First-principles data

K on Ga's site in luzonite Ga3AlAs4 (P-43m) (an ordered alloy) was studied in r2SCAN (remark: this charge state isn't settled), where its shortest K–As bond length, q = +1 equals 2.92 Å and its potassium displacement from the lattice site in the +1 charge state equals 0.86 Å.